Computed values

With PBEsol + Boltzmann transport with a constant mean free path, we obtain for Lu2Ir3Si5 (Ibam) (r2SCAN structure, axes c < a < b) (remark: the same calculation in r2SCAN missed its lab check) a weak-field ordinary Hall coefficient at 295 K with the magnetic field along the a axis of 8.73 ×10⁻¹⁰ m³/C, a 295 K ordinary Hall coeff. (low field, B along b, − for electrons, + for holes) of -0.447 ×10⁻¹⁰ m³/C, a low-field ordinary Hall coeff. (295 K, B ∥ c, n-type negative) of 3.91 ×10⁻¹⁰ m³/C and a 295 K ordinary Hall coeff. (low field, avg. over directions, − for electrons, + for holes) of 4.06 ×10⁻¹⁰ m³/C. Calculations on Sr₃Al₂Ge₂ (#71) (r2SCAN-optimized geometry with lattice parameters a < b < c) with PBEsol + Boltzmann transport with a constant relaxation time (remark: the same calculation in r2SCAN missed its lab check on Hall coefficients for a constant mean free path; so anisotropic that a polycrystal's value can lie far from the mean) yield a weak-field ordinary Hall coefficient at 295 K with the magnetic field along the a axis of 4.00 ×10⁻¹⁰ m³/C, a 295 K ordinary Hall coeff. (low field, B along b, − for electrons, + for holes) of -2.01 ×10⁻¹⁰ m³/C, a low-field ordinary Hall coeff. (295 K, B ∥ c, n-type negative) of 5.10 ×10⁻¹⁰ m³/C and a 295 K ordinary Hall coeff. (low field, avg. over directions, − for electrons, + for holes) of 2.36 ×10⁻¹⁰ m³/C. With HSE06 + Boltzmann transport with a constant mean free path, we obtain for LuRhSn (#189) (at the r2SCAN equilibrium geometry) (remark: the same calculation in r2SCAN missed its lab check) a weak-field ordinary Hall coefficient at 295 K with the magnetic field along the a axis of 1.48 ×10⁻¹⁰ m³/C, a low-field ordinary Hall coeff. (295 K, B ∥ c, n-type negative) of 9.42 ×10⁻¹⁰ m³/C and a 295 K ordinary Hall coeff. (low field, avg. over directions, − for electrons, + for holes) of 4.13 ×10⁻¹⁰ m³/C. Calculations on PdBe₅ (#216) (at the r2SCAN equilibrium geometry) with LAK + Boltzmann transport with a constant relaxation time (remark: the same calculation in r2SCAN missed its lab check on Hall coefficients for a constant mean free path) yield an ordinary RH at 295 K (low-field limit, negative if electron-like) of 17.1 ×10⁻¹⁰ m³/C. With PBEsol + Boltzmann transport with a constant mean free path, we obtain for SrAu₂Al₂ (#129) (at the r2SCAN equilibrium geometry) (remark: the same calculation in r2SCAN missed its lab check; the mean Hall coefficient's sign depends on the scattering that is assumed; so anisotropic that a polycrystal's value can lie far from the mean) a weak-field ordinary Hall coefficient at 295 K with the magnetic field along the a axis of -0.587 ×10⁻¹⁰ m³/C, a low-field ordinary Hall coeff. (295 K, B ∥ c, n-type negative) of 0.984 ×10⁻¹⁰ m³/C and a 295 K ordinary Hall coeff. (low field, avg. over directions, − for electrons, + for holes) of -0.063 ×10⁻¹⁰ m³/C. Calculations on MgNi₃B₂ (#181) (at the r2SCAN equilibrium geometry) with r2SCAN + Boltzmann transport with a constant relaxation time (remark: this method missed its lab check on Hall coefficients for a constant mean free path; so anisotropic that a polycrystal's value can lie far from the mean) yield a weak-field ordinary Hall coefficient at 295 K with the magnetic field along the a axis of 25.2 ×10⁻¹⁰ m³/C, a low-field ordinary Hall coeff. (295 K, B ∥ c, n-type negative) of -9.82 ×10⁻¹⁰ m³/C and a 295 K ordinary Hall coeff. (low field, avg. over directions, − for electrons, + for holes) of 13.5 ×10⁻¹⁰ m³/C. With PBEsol + Boltzmann transport with a constant relaxation time, we obtain for T′-La₂PdO₄ (at the r2SCAN equilibrium geometry) (remark: the same calculation in r2SCAN missed its lab check on Hall coefficients for a constant mean free path; it has a gap, or nearly one, in some functional, so may be no metal; the mean Hall coefficient's sign depends on the scattering that is assumed; may not be converged; so anisotropic that a polycrystal's value can lie far from the mean; numerically unsure, as it hardly conducts in one direction) a weak-field ordinary Hall coefficient at 295 K with the magnetic field along the a axis of 1.82 ×10⁻¹⁰ m³/C, a low-field ordinary Hall coeff. (295 K, B ∥ c, n-type negative) of -16.0 ×10⁻¹⁰ m³/C and a 295 K ordinary Hall coeff. (low field, avg. over directions, − for electrons, + for holes) of -4.13 ×10⁻¹⁰ m³/C. With r2SCAN + Boltzmann transport with a constant mean free path, we obtain for Lu6Ni2Ga (Immm) (r2SCAN structure, axes a < b < c) (remark: this method missed its lab check; a component's sign depends on the scattering that is assumed; the bands' parts of the mean Hall coefficient nearly cancel, so unequal scattering could change even its sign) a weak-field ordinary Hall coefficient at 295 K with the magnetic field along the a axis of -5.04 ×10⁻¹⁰ m³/C, a 295 K ordinary Hall coeff. (low field, B along b, − for electrons, + for holes) of 15.4 ×10⁻¹⁰ m³/C, a low-field ordinary Hall coeff. (295 K, B ∥ c, n-type negative) of -0.525 ×10⁻¹⁰ m³/C and a 295 K ordinary Hall coeff. (low field, avg. over directions, − for electrons, + for holes) of 3.27 ×10⁻¹⁰ m³/C.